{"compound": "BaNbSbO6", "space_group": "Cm", "method": "hybrid DFT (HSE06)", "ΔH_mix relative to BaNb2O6 (C2/m) and BaSb2O6 (C2/m) [meV per atom]": 23.70}